TaMoO4, sheet; LDA+U; computed band gap 0.00 eV
Al₂TaNbO₈ in Imm2; PBEsol; computed band gap 2.26 eV